freestanding (101)-oriented tetragonal Hf0.5Zr0.5O2 (P42/nmc) thin film with a thickness of 5 cation layers, indexed using lattice parameters 3.6, 3.6 and 5.2 Å, alternating planes of hafnium and zirconium, uptake of 3 NH3 per 45 Å² cell on each face; PBEsol on r²SCAN+rVV10 geometries (remark: not checked against measurements; it may have no barrier to the lower form; sensitive to the arrangement of H; only metastable); magnitude of the difference between its faces' vacuum levels: 0.07 eV